1. K2MgBrClI2 (Immm): GGA-PBEsol (remark: doubtful: the cell and its end members may not have kept one structure) mixing enthalpy with respect to I4/mmm K2MgCl2I2 and I4/mmm K2MgBr2I2 0.935 meV per atom